DFT results

formula  symmetry  case  method  remark  result
cubic LiPdGa2  Fm-3m, cubic  P = 5 GPa  rev-vdW-DF2  -  electronic density of states near the Fermi level (within about 0.2 eV) 0.228 states/eV per atom; avg. Fermi velocity vF 10.59 10⁵ m/s; Hill-averaged shear modulus GH 32.90 GPa; Young's modulus (Voigt–Reuss–Hill average) 89.95 GPa; elastic constant C11 124.0 GPa; elastic constant C12 107.0 GPa
orthorhombic IrCoSi2  Pmn21, orthorhombic  -  DFT-LDA  doubtful: it includes the strain energy of another functional's geometry  E_f -0.64 eV atom⁻¹
trigonal InGa3Te2Se2  P3m1, trigonal  P = 2 GPa  PBE+D3(BJ)  -  V/N 26.8 Å^3/atom
monoclinic TiSi2O6  C2, monoclinic  -  rigid-ion Morse (force field)  -  V/N 14.4 Å^3/atom
monoclinic BiSbTe3  P21/m, monoclinic  +1% isotropic strain within the (001) plane  PBE+D3(BJ)  -  V/N 33.2 Å^3/atom
monoclinic CoNiCu  Cm, monoclinic  -3% [010] uniaxial strain  r2SCAN meta-GGA  -  magnetic moment 0.81 μ_B/atom
hexagonal Ti3Co3GeSi2  P-6, hexagonal  -  DFT-LDA  -  V/N 12.5 Å^3/atom
monoclinic TaSbO5  Pm, monoclinic  -  DFT-LDA  -  hole effective mass (harmonic mean over directions) 1.964 m_e; Hill-averaged shear modulus GH 69.78 GPa; Young's modulus (Voigt–Reuss–Hill average) 186.4 GPa; polycrystalline Poisson's ratio ν (Hill average) 0.336; longitudinal sound speed in the polycrystalline material 6.487 km s⁻¹; transverse sound velocity vt of the polycrystalline aggregate 3.225 km s⁻¹